Calculated properties

Calculations on cotunnite-type SnCl₂ with r²SCAN+rVV10 yield an energy required to separate the solid into free neutral atoms of 3.25 eV per atom. When it is measured, the cohesive energy is 217 kcal/mol, or 3.14 eV per atom (298 K).

Calculations on Heusler Co₂FeSi with r²SCAN yield an energy required to separate the solid into free neutral atoms of 5.10 eV per atom.

Calculations on trirutile NiTa₂O₆ with r²SCAN yield an energy required to separate the solid into free neutral atoms of 6.84 eV per atom.

Calculations on NiCO₃ in R3̄c with r²SCAN yield an energy required to separate the solid into free neutral atoms of 5.54 eV per atom.

With r²SCAN, we obtain for Be3Al2Si6O18 in P6/mcc an energy required to separate the solid into free neutral atoms of 6.44 eV per atom.

With RPA, we obtain for L21 Ni₂MnSn (on the r2SCAN structure) an energy required to separate the solid into free neutral atoms of 3.82 eV per atom.

With r²SCAN, we obtain for Hg3AsS4Cl in P63mc an energy required to separate the solid into free neutral atoms of 2.24 eV per atom.

Calculations on BiMn2O5 in Pbam with r²SCAN+rVV10 yield an energy required to separate the solid into free neutral atoms of 4.90 eV per atom.

Calculations on cubic CoSe2 in Pa-3 with r²SCAN yield an energy required to separate the solid into free neutral atoms of 3.59 eV per atom.

With r²SCAN+rVV10, we obtain for ScAu₂ in I4/mmm an energy required to separate the solid into free neutral atoms of 4.82 eV per atom.

With r²SCAN, we obtain for Pd₂HfIn in Fm3̄m an energy required to separate the solid into free neutral atoms of 4.99 eV per atom.

Calculations on Ba₂Cu₃O₄Cl₂ in I4/mmm with r²SCAN yield an energy required to separate the solid into free neutral atoms of 4.48 eV per atom.

Calculations on ferroelectric SrBi₂Nb₂O₉ with r²SCAN yield an energy required to separate the solid into free neutral atoms of 5.69 eV per atom.

Calculations on B2 HfCo in Pm-3m with r²SCAN yield an energy required to separate the solid into free neutral atoms of 5.96 eV per atom.

Calculations on NiSO₄ in Cmcm with r²SCAN+rVV10 yield an energy required to separate the solid into free neutral atoms of 4.69 eV per atom.

With RPA, we obtain for aragonite-type PbCO₃ (on the r2SCAN structure) an energy required to separate the solid into free neutral atoms of 4.97 eV per atom. In experiments on PbCO3 (Pnma), the cohesive energy is 2358.3 kJ/mol (298.15 K, atomisation enthalpy at 298 K).